| formula | case | theory | remark | isotropic ²⁹Si hyperfine coupling a [MHz] | axial ²⁹Si hyperfine coupling b (A∥ = a + 2b) [MHz] |
|---|---|---|---|---|---|
| 4H-SiC | boron–sulfur complex (BC–SC), 4H polytype, charge 0, spin 1/2, on the hexagonal site of C and the quasi-cubic site of C, about C1 symmetry, nucleus: Si with 4 C at 1.88 to 1.89 Å, 2.72 Å from the atom with the most spin | PBEsol on HSE06 geometries | probably depends on the cell's size; rough, as it's sensitive to the k-mesh; the isotropic part lacks core polarization | -33.6 | -1.64 |